- Gd3NpO4Br4 (space group Amm2): r2SCAN+rVV10 mean atomic volume 20.3 Å3/atom
- CdTeSe (11.4% Se) (space group F-43m), disordered solid solution: r2SCAN+rVV10 mean atomic volume 33.8 Å3/atom
- Ti3.667V1.333Te4 (space group I4/m), random alloy: r2SCAN mean atomic volume 23.1 Å3/atom
- Ge0.943Pb0.057Te (space group R3m), random alloy: r2SCAN+rVV10 mean atomic volume 27.7 Å3/atom
- Pb0.933Zn0.067Se (space group Fm-3m), disordered solid solution: r2SCAN+rVV10 mean atomic volume 28.6 Å3/atom
- In2.167Sc3.833WO12 (space group R-3), disordered solid solution: r2SCAN mean atomic volume 11.7 Å3/atom
- BiTiAsO5 (space group P-1): r2SCAN+rVV10 mean atomic volume 13.9 Å3/atom
- TlBiSnS3 (space group P21/m): r2SCAN+rVV10 mean atomic volume 26.0 Å3/atom
- MgGe0.25Si0.75As2 (space group I-42d), disordered solid solution: r2SCAN mean atomic volume 23.7 Å3/atom
- Y2Mo1.5Ti0.5O7 (space group Fd-3m), disordered solid solution: r2SCAN+U (remark: The cell didn't keep the structure that is given, since the atoms of one kind of site moved 0.10 Å together, so its values are those of a distorted form) mean atomic volume 12.2 Å3/atom
- Sc5Ge0.75Ga2.25 (space group P63/mcm), disordered solid solution: r2SCAN mean atomic volume 20.7 Å3/atom
- LaY3O6 (space group Ia-3): r2SCAN mean atomic volume 15.8 Å3/atom
- Mn0.5Zn0.5Ni (space group Pm-3m), disordered solid solution: r2SCAN mean atomic volume 12.0 Å3/atom
- Zn2SeS (space group P3m1): r2SCAN mean atomic volume 21.1 Å3/atom
- (Co0.25Cu0.75)2MnSn (space group Fm-3m), disordered solid solution: r2SCAN mean atomic volume 14.5 Å3/atom
- Cu2Hg0.75Fe0.25GeS4 (space group I-42m), random alloy: r2SCAN mean atomic volume 19.5 Å3/atom